## amorphous form of Ga2O3, O atom (bonded to 3 Ga; 2.90 Å from the defect) at interstitial H (charge -1; as a hydroxyl; nearest metals Ga at 2.5 Å, Ga at 2.5 Å, Ga at 2.7 Å, Ga at 3.2 Å and Ga at 3.2 Å)
LAK on r2SCAN geometries results
remark: such values missed their lab check; a learned potential made the glass; metals trap two of the electrons
¹⁷O C_Q: 5.37 MHz

## In-Ga-O in the amorphous phase (In:Ga at. ratio 1:2), O atom (bonded to 3 Ga; 2.71 Å from the defect) at interstitial H (charge -1; as H on metal; nearest metals Ga at 1.6 Å, In at 2.5 Å, Ga at 2.7 Å, Ga at 2.8 Å and In at 3.5 Å)
r²SCAN results
remark: such values missed their lab check; a learned potential made the glass; usually not the lowest form at this charge; includes a lasting rearrangement of the glass
¹⁷O C_Q: 5.12 MHz
electric-field-gradient (EFG) asymmetry η: 0.51

## Ga-Zn-O in the amorphous phase (Ga:Zn at. ratio 5:1), O atom (bonded to 3 Ga; 2.90 Å from the defect) at interstitial H (charge +1; as a hydroxyl; nearest metals Ga at 2.4 Å, Ga at 2.5 Å, Ga at 2.7 Å, Ga at 3.1 Å and Ga at 3.4 Å)
r²SCAN results
remark: such values missed their lab check; a learned potential made the glass; includes a lasting rearrangement of the glass
¹⁷O C_Q: 5.32 MHz
electric-field-gradient (EFG) asymmetry η: 0.58

## Ga-Zn-O in the amorphous phase (Ga:Zn at. ratio 1:2), O atom (bonded to 1 Ga and 2 Zn; 3.83 Å from the defect) at interstitial H (charge -1; as a hydroxyl; nearest metals Ga at 2.4 Å, Ga at 2.5 Å, Zn at 2.8 Å, Ga at 2.8 Å and Zn at 3.3 Å)
r²SCAN results
remark: such values missed their lab check; a learned potential made the glass; it may ionize in a larger cell; metals trap two of the electrons, and in HSE06 such forms are almost never as stable as charge +1; includes a lasting rearrangement of the glass
¹⁷O C_Q: 5.49 MHz
electric-field-gradient (EFG) asymmetry η: 0.11

## amorphous Ga-Zn oxide (Ga:Zn = 2:1), O atom (bonded to 2 Ga and 2 Zn at 1.88 to 2.26 Å), defect-free, quenched sample 4
r2SCAN with semicore states results
remark: such values missed their lab check; a learned potential made the glass
¹⁷O C_Q: 1.95 MHz

## amorphous In-Ga-Zn oxide (In:Ga:Zn = 10:1:1), O atom (bonded to 3 In and 1 Zn; 3.26 Å from the defect) at an O vacancy holding one H (charge -1; as H on metal; the missing O was bonded to 2 In and 1 Ga; nearest metals In at 1.6 Å, In at 2.1 Å, Ga at 2.4 Å, Zn at 3.6 Å and In at 3.9 Å)
r²SCAN results
remark: such values missed their lab check; a learned potential made the glass; it may ionize in a larger cell; metals trap two of the electrons, and in HSE06 such forms are almost never as stable as charge +1
¹⁷O C_Q: 2.17 MHz
electric-field-gradient (EFG) asymmetry η: 0.76

## amorphous In-Ga-Zn oxide (In:Ga:Zn = 1:1:2), O atom (bonded to 1 In, 1 Ga and 1 Zn; 2.73 Å from the defect) at an O vacancy (charge 0; the missing O was bonded to 1 Ga and 3 Zn; nearest metals Ga at 1.4 Å, Zn at 1.7 Å, Zn at 1.7 Å, Zn at 2.3 Å and Zn at 3.3 Å)
HSE06 on r2SCAN geometries results
remark: such values missed their lab check; a learned potential made the glass
¹⁷O C_Q: 4.56 MHz

## non-crystalline In–Ga–Zn oxide with [In]:[Ga]:[Zn] = 1:4:1, O atom (of a hydroxyl; neighbours Ga at 2.08 Å (which has 6 O), In at 2.11 Å (5 O), In at 2.46 Å (5 O); H at 0.969 Å; 0.97 Å from the defect) at interstitial H (charge -1; as a hydroxyl; nearest metals In at 2.4 Å, Ga at 2.5 Å, Ga at 2.7 Å, In at 2.8 Å and In at 2.8 Å)
r²SCAN results
remark: such values missed their lab check; a learned potential made the glass; metals trap two of the electrons, and in HSE06 such forms are almost never as stable as charge +1; includes a lasting rearrangement of the glass
¹⁷O C_Q: -6.78 MHz
electric-field-gradient (EFG) asymmetry η: 0.63

## amorphous In2O3, O atom (bonded to 3 In; 3.31 Å from the defect) (the higher in coupling of 2 such) at interstitial H (charge +1; as a hydroxyl; nearest metals In at 2.7 Å, In at 2.7 Å, In at 2.7 Å, In at 3.2 Å and In at 3.8 Å)
HSE06 on r2SCAN geometries results
remark: such values missed their lab check; a learned potential made the glass; the structure isn't a minimum in HSE06
¹⁷O C_Q: 5.26 MHz

## In-Zn-O in the amorphous phase (In:Zn at. ratio 1:5), O atom (bonded to 1 In and 3 Zn at 1.89 to 2.19 Å), defect-free, quenched sample 6
LAK on r2SCAN geometries results
remark: such values missed their lab check; a learned potential made the glass
¹⁷O C_Q: 2.21 MHz

## In-Ga-O in the amorphous phase (In:Ga at. ratio 3:1), O atom (bonded to 3 In and 1 Ga; 3.00 Å from the defect) at an O vacancy with one H 2.6 Å away (charge -1; as H on metal; the missing O was bonded to 3 In; the metals nearest to the vacant site are In at 1.6 Å, In at 2.2 Å, In at 2.5 Å, In at 2.8 Å and Ga at 3.0 Å)
r²SCAN results
remark: such values missed their lab check; a learned potential made the glass; it may ionize in a larger cell; metals trap two of the electrons, and in HSE06 such forms are almost never as stable as charge +1
¹⁷O C_Q: 2.23 MHz
electric-field-gradient (EFG) asymmetry η: 0.77

## non-crystalline In–Ga–Zn oxide with [In]:[Ga]:[Zn] = 2:1:2, O atom (bonded to 2 In and 1 Zn at 1.93 to 2.11 Å), defect-free, quenched sample 6
LAK on r2SCAN geometries results
remark: such values missed their lab check; a learned potential made the glass
¹⁷O C_Q: 5.57 MHz